We ran r2SCAN+rVV10 on the reaction BuPO3H2 → C4H10O3P* + H* (by C-H scission; BuPO3H2 = butylphosphonic acid) on Ru (0001), bare (1.01 nm² supercell) (remark: crowded by its periodic images) and found that its C–H separation at the saddle point for the bond that breaks is 1.41 Å and its lower limit on the imaginary-mode wavenumber at the TS is 841 cm^-1. We ran r2SCAN+rVV10 on the reaction APTES → C9H22NO3Si* + H* (by C-H scission; APTES = (3-aminopropyl)triethoxysilane) on bare W(110) (1.13 nm² cell) and found that its C–H separation at the saddle point for the bond that breaks is 1.45 Å and its lower limit on the imaginary-mode wavenumber at the TS is 1100 cm^-1.